Simulation summary

IrMnBaO₆ (space group P312) was studied in HSE06 hybrid DFT, where its largest unsigned sphere-projected magnetic moment among manganese sites equals 2.63 Bohr magnetons, its largest unsigned sphere-projected magnetic moment among iridium sites equals 1.18 Bohr magnetons and its largest unsigned sphere-projected magnetic moment among oxygen sites equals 0.20 Bohr magnetons.

Pd₃Ba₃Ge (space group Cmcm) was studied in r2SCAN meta-GGA, where its unscreened Drude ħω_p equals 2.23 eV, its minimum unscreened plasma energy over polarizations equals 1.50 eV, its first (lowest) plasmon energy equals 9.40 eV, its Q_LSP (−ε′/ε″) at 633 nm equals 0.00, its solar absorptance of an opaque sample equals 48 % and its T_lum (film thickness 10 nm) equals 38 %.